[r2SCAN+rVV10] Si(100)-(2×1) passivated with one I per dimer atom (two per dimer), etch step F(g) → F (on its neighbour Si), with none of the surface's bonds parted (the first reaction of F• near the Si-Si dimer bond of (*Si)2(*SiI)SiI), 1.18 nm² slab cell (remark: includes the strain of a crowded layer; its electronic state is in doubt): d_Si-F (new bond, product) = 1.67 Å
[r2SCAN+rVV10] β-Si3N4(0001) with F and NH coverages of 6.0 and 6.0 nm⁻², etch step (*N)2SiF2 + HF(g) + NH3(g) → (*N)SiF3 + *NH + NH3(g) (HF breaking the Si-N back bond, with NH3 as the proton's relay; once the site has reacted with 1 HF; the site also has a dative bond to *NH2), A_cell = 1.50 nm² (remark: other bonds change too): equilibrium length of the product's new Si-F bond = 1.58 Å, equilibrium length of the product's new N-H bond = 1.02 Å